Simulation summary

cubic InP (indium phosphide) (F4̄3m), recoiling In atom, 15.7 eV PKA bonded to 4 P, 144-atom supercell, 0 K, recoil along [0.27 -0.77 1], 48° from the direction to a bonded neighbor, impact parameter 1.0 Å relative to the In atom 4.0 Å ahead, single trajectory
functional: r2SCAN molecular dynamics
distance of the primary knock-on atom (PKA) from its initial position at 837.73 fs: 4.75 Å

NiAl (Pm-3m), Ir migration by the vacancy mechanism, on Ni's site, paired with a vacancy of Ni
functional: PBEsol on r2SCAN geometries
remark: the same calculation in r2SCAN missed its lab check
activation energy of diffusion at a fixed vacancy concentration: 3.30 eV

polar orthorhombic Pca2_1 phase of HfO₂ with 12.5% of its cations replaced by La plane by plane in adjacent planes normal to its a axis and 3.12% of its O sites vacant for charge compensation, stress-free Hf₂₈La₄O₆₂ supercell, uniform polarization switching through the Pbcm phase, oxygen passing through the cation planes
functional: LDA
remark: the same calculation in r2SCAN+rVV10 missed its lab check; includes an atom's hop to another site; real films switch at far lower fields
forward intrinsic coercive field (maximum-slope estimate from the switching path): 20.9 MV/cm
intrinsic coercive field from the maximum slope of the switching path, backward: 21.1 MV/cm

wurtzite GaN (P63mc), Li on Ga's site next to S on N's site, charge +1, spin 1, about Cs symmetry, nucleus: Ga with 4 N at 1.92 to 1.98 Å, 1.98 Å from the atom with the most spin, mean of 2 alike
functional: PBEsol on HSE06 geometries
remark: the isotropic part lacks core polarization
Fermi contact term for ⁶⁹Ga: -35.9 MHz
dipolar hyperfine coupling T(⁶⁹Ga) (A∥ = A_iso + 2T): 1.42 MHz

β-gallium(III) oxide, Zn_Ga–S_O complex, charge 0, spin 1/2, on the Ga site with 4 O at a mean 1.84 Å and the O site with 3 Ga at a mean 1.91 Å, about Cs symmetry, nucleus: Zn with 3 O at 1.87 to 1.89 Å and 1 S at 2.31 Å, part of the defect, 2.31 Å from the atom with the most spin
functional: PBEsol on HSE06 geometries
remark: this charge is never the stable one; the isotropic part lacks core polarization
isotropic part of the zinc-67 hyperfine coupling: -11.5 MHz
b(⁶⁷Zn) (hyperfine convention A∥ = a + 2b): 3.62 MHz

perovskite SrZrO3 with 1 Zr vacancy and 2 O vacancies in 8 formula units, lowest arrangement found, stress-free, space group P1, pseudocubic axes a ≤ b ≤ c, single domain at 0 K and fixed strain
functional: r2SCAN+rVV10 with PBEsol's Born charges and ε∞
remark: not checked against measurements; the perovskite cell is partly reconstructed
ΔD/(ε0 ΔE) along c between E = ±1 MV/cm: 23.3
field-induced polarization at 1 MV/cm along c (stiffer field polarity): 1.96 μC/cm²
energy-storage density W at E = 1 MV/cm (E ∥ c, stiffer polarity): 0.98 J/cm³
dielectric polarization induced by a c-axis bias of 1 MV/cm of the softer polarity: 1.98 μC/cm²
ESD at 1 MV/cm (along c, softer polarity): 0.99 J/cm³

clean Ag(111) single-crystal surface, ordered monolayer of the amine C10H6F17N (R-NH2 → RNH2*, R = 1H,1H,2H,2H-perfluorodecyl), molecular coverage 2.32 nm⁻², 1 per periodic cell
functional: r2SCAN+rVV10 on rev-vdW-DF2 geometries
remark: not checked against measurements
grafting energy per molecule from the vapour onto the ungrafted surface (favourable when negative): -1.54 eV
substrate workfunction (WF) before SAM deposition: 4.52 eV

Si dangling bond (backed by two O and one Si) with added NH2 near the interface of SiO2 on Si(001) (model 2), 0.9 Å into the a-SiO₂ from interface 1
functional: r²SCAN
remark: one site in one model; a nearby site is lower; a lower state of another sort isn't counted; the site was built around H, so may be tight; a lower structure may be missing; its depth differs with its charge; not checked against measurements
binding energy of NH₂ at the defect relative to a free NH₂ radical (positive if bound), same charge 0 before and after: 4.36 eV

HCOOH(ads) → COOH(ads) + H(ads) on Rh(211) with 1.7 nm⁻² of preadsorbed hexafluoroacetylacetonate, 1.78 nm² cell, hfac: hexafluoroacetylacetonate
functional: optB88-vdW//rev-vdW-DF2
remark: the same calculation in rev-vdW-DF2 missed its lab check on clean surfaces' barriers; the layer has a lower arrangement that the search missed; the search may have missed a lower arrangement of the layer; the saddle is mainly another motion than the bond's breaking; the clean surface's cell may differ in width
difference in gas-referenced transition-state energy between the covered and clean surfaces (covered − clean): 0.10 eV

Co substituting for Al at the Σ7 (321)[-111] symmetric tilt grain boundary in CsCl-type RuAl, 3.0 solute atoms per nm²
functional: PBEsol
magnetic moment of the Co solute: 1.34 μB

5-atom Ru cluster on CH₃-terminated Si(111), with one CH₃ per top-layer Si atom, lowest-energy geometry found, no chemical reaction with the support
functional: r2SCAN+rVV10
remark: this method missed its lab check; may include a change of the surface itself; an atom lies within the surface; the lowest form lies wholly beneath the top layer; the flat form isn't level
ΔE per atom relative to bulk metal: 0.70 eV
Eb/n relative to isolated gas-phase atoms (positive = bound): 5.97 eV
splitting energy into 3-atom + 2-atom adsorbed clusters: 2.84 eV

m-hafnia, Zr_Hf–N_O complex, charge +2, spin 1/2, on the O site with 3 Hf at a mean 2.08 Å, about C1 symmetry, nucleus: O with 3 Hf at 2.05 to 2.11 Å, 2.69 Å from the atom with the most spin
functional: HSE06
smallest-magnitude principal value of the ¹⁷O hyperfine tensor: -4.08 MHz
¹⁷O principal hyperfine coupling constant (middle by magnitude): -4.15 MHz
oxygen-17 hyperfine interaction tensor eigenvalue farthest from zero: -19.0 MHz
core contribution to the ¹⁷O Fermi contact term: 3.90 MHz